Calculations on the gas-phase dissociative electron attachment e⁻ + ZnMe2(NMe3) → ZnMe(NMe3) + CH3⁻ with PBE0-D3(BJ)//ωB97X-D3(BJ) (remark: not checked against measurements) yield a thermodynamic threshold (T = 0 K) of 3.13 eV. With ωB97M-V//ωB97X-D3(BJ), we obtain for the gas-phase dissociative electron attachment e⁻ + Ga(EtCp)Me2 → GaMe2 + EtCp⁻ (remark: not checked against measurements) a thermodynamic threshold (T = 0 K) of 1.22 eV.